[r2SCAN+rVV10] a free-standing (0001) film of 8 cation layers cut from hexagonal (P-3m1) La2O3, indexed on a 3.9 × 3.9 × 6.1 Å cell, bare (remark: this method missed its lab check): expansion (+) or contraction (−) of the 1–2 cation layer spacing relative to bulk (numbering starts at the outermost layer, both faces averaged) = 0.2 %, expansion (+) or contraction (−) of the 2–3 cation layer spacing relative to bulk (numbering starts at the outermost layer, both faces averaged) = 0.1 %, expansion (+) or contraction (−) of the 3–4 cation layer spacing relative to bulk (numbering starts at the outermost layer, both faces averaged) = 0.1 %, expansion (+) or contraction (−) of the 4–5 cation layer spacing relative to bulk (numbering starts at the outermost layer, both faces averaged) = 0.0 %
[r2SCAN+rVV10] freestanding (111)-oriented cubic Fm-3m ZrO₂ thin film with a thickness of 5 cation layers, 45 Å² surface cell, 2 H₂O added to each of the top and bottom faces (remark: not checked against measurements; the film left that phase as it relaxed, and what it became depends on the search): expansion (+) or contraction (−) of the 1–2 cation layer spacing relative to bulk (numbering starts at the outermost layer, both faces averaged) = 6.2 %, expansion (+) or contraction (−) of the 2–3 cation layer spacing relative to bulk (numbering starts at the outermost layer, both faces averaged) = 3.9 %